formula	symmetry	functional	bulk modulus B [GPa]
La3SbN2	P21/m	r2SCAN	34